formula  space group  case  functional  volume per atom [Å^3/atom]
ordered Mg0.2Cd0.4Hg0.4Te  No. 44  under biaxial strain of +4.5% in the (001) plane  PET-OMat-S (machine-learned potential)  37.0